Computed values

With r2SCAN, we obtain for monoclinic ordered Cd2N3I0.5Cl0.5 in #5 a mean distance from the N site to its 2 nearest neighbours of 1.463 Å.